Computed values

Crystal	System	Functional	Remark	Result
clean Cu(111)	ordered monolayer of the thiol C6HF5S (R-SH → RS* + ½ H2, R = pentafluorophenyl)	BEEF-vdW on rev-vdW-DF2 geometries	this kind of calculation missed its lab check; without the metal adatoms that real thiolates bind	packing density with the lowest energy per molecule among 2.6, 3.04 and 3.64 3.04 molecules/nm²
H-passivated Si(100)-2×1 surface with H–Si–Si–H dimers	ordered monolayer of the alkene C8H7F9 (Si-H* + R-CH=CH2 → Si-CH2CH2R*, R = 1H,1H,2H,2H-perfluorohexyl)	BEEF-vdW on rev-vdW-DF2 geometries	this kind of calculation missed its lab check	grafting density that minimizes the energy per molecule (candidates 2.26 and 3.38) 2.26 molecules/nm²
4H-SiC(0001), with one OH on each top Si atom	ordered monolayer of the silanetriol C18H40O3Si (O-H* + R-Si(OH)3 → O-Si(OH)2R* + H2O, R = octadecyl)	rev-vdW-DF2	this kind of calculation missed its lab check; on the hexagonally stacked one of this polytype's two terraces; the silanes aren't cross-linked; at one density or more, a proton has passed between the heads, so the equation gives their average form	packing density with the lowest energy per molecule among 3.49, 4.07 and 4.88 4.07 molecules/nm²
pristine Cu2O(111)	ordered monolayer of the carboxylic acid C5H10O2 (R-COOH → RCOO* + H*, R = butyl, H* on a surface anion)	r²SCAN+rVV10 on rev-vdW-DF2 geometries	this kind of calculation missed its lab check; a non-stoichiometric surface may be more stable; at one density or more, not every molecule is bonded to the surface; at one density or more, protons moved, so the layer isn't quite the equation's product; at one density or more, includes a rearrangement of the surface	grafting density that minimizes the energy per molecule (candidates 3.23 and 4.84) 3.23 molecules/nm²
clean Mo(110)	ordered monolayer of the alkyne C8H6 (R-C≡CH → RCC* + ½ H2, R = phenyl)	optB88-vdW on rev-vdW-DF2 geometries	this kind of calculation missed its lab check	packing density with the lowest energy per molecule among 3.58, 4.09 and 4.77 3.58 molecules/nm²
clean Au(111)	ordered monolayer of the thiol C11H24S (R-SH → RS* + ½ H2, R = undecyl)	BEEF-vdW on rev-vdW-DF2 geometries	this kind of calculation missed its lab check; without the metal adatoms that real thiolates bind; without the herringbone reconstruction	packing density with the lowest energy per molecule among 3.92, 4.58 and 5.49 4.58 molecules/nm²
bare Ru(0001)	ordered monolayer of the amine C6H7N (R-NH2 → RNH2*, R = phenyl)	rev-vdW-DF2	this kind of calculation missed its lab check; at one density or more, not every molecule is bonded to the surface	packing density with the lowest energy per molecule among 3.17, 3.97 and 4.54 3.17 molecules/nm²
bare (0001) surface of α-Al2O3	ordered monolayer of the thiol C6HF5S (R-SH → RS* + H*, R = pentafluorophenyl, H* on a surface anion)	r²SCAN+rVV10 on rev-vdW-DF2 geometries	this kind of calculation missed its lab check; at one density or more, a surface atom has sunk, which raises the work function, and another form may be as low	packing density with the lowest energy per molecule among 2.04, 2.56 and 3.41 2.04 molecules/nm²
bare rutile SnO2(110)	ordered monolayer of the phosphonic acid C18H39O3P (R-PO(OH)2 → RPO3H* + H*, R = octadecyl, H* on a surface anion)	rev-vdW-DF2	this kind of calculation missed its lab check; sensitive to the slab's thickness; at one density or more, not every molecule is bonded to the surface; at one density or more, protons moved, so the layer isn't quite the equation's product; at one density or more, a proton has passed between the heads, so the equation gives their average form	packing density with the lowest energy per molecule among 2.33, 3.11 and 4.66 2.33 molecules/nm²
adsorbate-free anatase TiO2(101)	ordered monolayer of the thiol C11H22S (R-SH → RS* + H*, R = undec-10-enyl, H* on a surface anion)	r²SCAN+rVV10 on rev-vdW-DF2 geometries	this kind of calculation missed its lab check; at one density or more, protons moved, so the layer isn't quite the equation's product	packing density with the lowest energy per molecule among 2.58, 3.45 and 5.17 2.58 molecules/nm²
bare monoclinic HfO2(001) substrate	ordered monolayer of the carboxylic acid C12H24O2 (R-COOH → RCOO* + H*, R = undecyl, H* on a surface anion)	BEEF-vdW on rev-vdW-DF2 geometries	this kind of calculation missed its lab check; at one density or more, includes a rearrangement of the surface	grafting density that minimizes the energy per molecule (candidates 2.53 and 3.79) 2.53 molecules/nm²
pristine TiN(100)	ordered monolayer of the thiol C8H18S (R-SH → RS* + ½ H2, R = octyl)	BEEF-vdW on rev-vdW-DF2 geometries	this kind of calculation missed its lab check	packing density with the lowest energy per molecule among 3.2, 3.74 and 4.48 3.74 molecules/nm²
clean W(110)	ordered monolayer of the phosphonic acid C6H7O3P (R-PO(OH)2 → RPO3H* + ½ H2, R = phenyl)	r²SCAN+rVV10 on rev-vdW-DF2 geometries	this kind of calculation missed its lab check	packing density with the lowest energy per molecule among 3.54, 4.04 and 4.72 4.72 molecules/nm²
bare monoclinic ZrO2(-111) substrate	ordered monolayer of the thiol C11H24S (R-SH → RS* + H*, R = undecyl, H* on a surface anion)	optB88-vdW on rev-vdW-DF2 geometries	this kind of calculation missed its lab check; at one density or more, protons moved, so the layer isn't quite the equation's product	grafting density that minimizes the energy per molecule (candidates 2.25 and 4.51) 2.25 molecules/nm²
bare wurtzite ZnO(10-10)	ordered monolayer of the phosphonic acid C4H11O3P (R-PO(OH)2 → RPO3H* + H*, R = butyl, H* on a surface anion)	r²SCAN+rVV10 on rev-vdW-DF2 geometries	this kind of calculation missed its lab check; at one density or more, a proton has passed between the heads, so the equation gives their average form; at one density or more, protons moved, so the layer isn't quite the equation's product	packing density with the lowest energy per molecule among 2.39, 2.98 and 3.98 2.39 molecules/nm²
bare Ag(111)	ordered monolayer of the thiol C12H10S (R-SH → RS* + ½ H2, R = biphenyl-4-yl)	r²SCAN+rVV10 on rev-vdW-DF2 geometries	this kind of calculation missed its lab check; without the metal adatoms that real thiolates bind	packing density with the lowest energy per molecule among 3.47, 3.97 and 4.63 3.47 molecules/nm²
clean Co(0001)	ordered monolayer of the phosphonic acid C11H25O4P (R-PO(OH)2 → RPO3H* + ½ H2, R = 11-hydroxyundecyl)	BEEF-vdW on rev-vdW-DF2 geometries	this kind of calculation missed its lab check	packing density with the lowest energy per molecule among 3.17, 3.81 and 4.76 4.76 molecules/nm²
α-quartz SiO2(0001) with a surface concentration of geminal silanols of 9.7 × 10¹⁴ cm⁻²	ordered monolayer of the aminosilane C12H29NSi (O-H* + R-SiMe2(NMe2) → O-SiMe2R* + HNMe2, R = octyl)	r²SCAN+rVV10 on rev-vdW-DF2 geometries	this kind of calculation missed its lab check	packing density with the lowest energy per molecule among 1.95, 2.44 and 3.25 1.95 molecules/nm²
β-Si3N4(0001) with 6.0 OH and 6.0 NH per nm²	ordered monolayer of the silanetriol C11H26O3Si (O-H* + R-Si(OH)3 → O-Si(OH)2R* + H2O, R = undecyl)	r²SCAN+rVV10 on rev-vdW-DF2 geometries	this kind of calculation missed its lab check; the silanes aren't cross-linked	grafting density that minimizes the energy per molecule (candidates 2 and 4) 2.00 molecules/nm²
bare monoclinic WO3(001) substrate	ordered monolayer of the sulfonic acid C12H26O3S (R-SO3H → RSO3* + H*, R = dodecyl, H* on a surface anion)	r²SCAN+rVV10 on rev-vdW-DF2 geometries	this kind of calculation missed its lab check; at one density or more, protons moved, so the layer isn't quite the equation's product	grafting density that minimizes the energy per molecule (candidates 1.84 and 3.69) 3.69 molecules/nm²